compound & symmetry & functional & volume per atom [Å^3/atom] \\
\hline
hexagonal IrAs & P6$_{3}$/mmc & MACE-MPA-0 (machine-learned potential) & 17 \\